Q: What does r2SCAN, intrinsic part, bands filled at 300 K give for hexagonal Sb3OS3 in P63/m?
A: The r2SCAN SHC is 61 ħ/e S/cm.

Task: estimate the r2SCAN meta-GGA result for orthorhombic Pt5BaGe2 in Immm.
Answer: elastic shear modulus 57 GPa and elastic modulus 150 GPa

Task: estimate the r2SCAN meta-GGA result for the (031) surface of BaAg2GeTe4 in I222.
Answer: surface energy σ 0.3 J/m2

Q: What does rev-vdW-DF2 give for rhombohedral Bi2CaSe4 in R-3m?
A: The ρ_calc is 6.48 g/cm^3 and the formation energy with respect to competing phases is 18 meV atom⁻¹.

Q: What does r2SCAN meta-GGA give for the trigonal Mo2AlKO8 (0001) surface in P-3m1?
A: The valence band maximum below the vacuum level is 6.8 eV.

Q: What does r2SCAN+rVV10 give for orthorhombic VSbO4 in Pnna?
A: The V/N is 12 Å³/atom.

Q: What does r2SCAN meta-GGA give for tetragonal Sn2Ba3 in P43212?
A: The B_0 is 28 GPa.

Q: What does r2SCAN's bands fitted to HSE06's (with spin-orbit coupling) give for tetragonal ZnCdGe2P4 in I-4 (temperature: 600, bands: hse06, doping: 19)?
A: The band gap E_g used in the calculation (HSE06 including spin–orbit interaction, overlap counted as negative) is 1.85 eV.